Calculations on Zn$_2$SeS [P$\bar{4}$m2] with revPBE (remark: doubtful: it includes the strain energy of another functional's geometry) yield an enthalpy of mixing ΔH$_{mix}$ from the F$\bar{4}$3m end members ZnS and ZnSe of 10.21 meV per atom.